r2SCAN gives α-HgS in No. 152 a ρ_calc of 7.62 g/cm^3, an energy relative to competing phases of -140 meV per atom and a cohesion energy of 1.95 eV atom⁻¹. Experimentally, it has a density of 8.187 g/cm³ (α (cinnabar)). Experimentally, HgS (phase not stated) has a cohesive energy of 95 kcal/mol.
r2SCAN gives orthorhombic MgHf2N3 in No. 71 a polarization-dependent reflectance difference (633 nm) of 81 points, a ⟨ε2^inter⟩ (λ = 800–2500 nm) of 0.5, a volume-normalized absorption cross-section of a small spherical particle in water, averaged over λ = 700–1350 nm of 20.4 μm² per μm³ and a volume-normalized absorption cross-section of a small spherical particle in water, averaged over λ = 400–700 nm of 21.3 μm² per μm³.
HSE06 with spin-orbit coupling gives α-GeSe in No. 62 an Eg,dir − Eg (HSE06+SOC) of 0.00 eV and a HSE06 energy gap without minus with spin-orbit interaction of 0.03 eV.
r2SCAN predicts that orthorhombic Hf2Nb9Tc in No. 51 has a compression modulus of 167 GPa.
Meep, on r²SCAN with the gap of HSE06 predicts that Li2SrGeS4 in I-42m has an extinction ratio of the wire-grid polariser at a wavelength of 193 nm of 41.0 dB and a wire-grid transmission for the passed polarisation at 193 nm of 15 %.
r2SCAN gives triclinic Bi3Ir8Sb5Se6S2 in No. 1 a ρ_calc of 11.34 g/cm^3, an energy relative to competing phases of 12 meV per atom and a cohesion energy of 4.51 eV atom⁻¹.
r²SCAN+U gives rhombohedral Ni4MnO5 in No. 166 a largest atomic magnetic moment of 4.18 μ_B, a net magnetization of 0.00 T and a magnetic energy difference ΔE = E_other − EFM (lowest-energy other order) of -104.7 meV per magnetic atom.
r2SCAN gives rhombohedral Ca2Mg3In in No. 166 a shear elastic modulus of 25 GPa and a modulus of elasticity in tension of 60 GPa.
r2SCAN gives rhombohedral WSb6O12 in No. 148 a volume of 16.6 Å^3/atom.
HSE06 gives tetragonal Cu2BeSiS4 in No. 82 a volume of 16.8 Å^3/atom.
r2SCAN predicts that hexagonal AlB4 in No. 191 has a ΔHf of 0.15 eV atom⁻¹.
r²SCAN+U+rVV10 predicts that orthorhombic MgNiGeO4 in No. 74 has a ρ_calc of 5.25 g/cm^3 and an energy relative to competing phases of -8 meV per atom.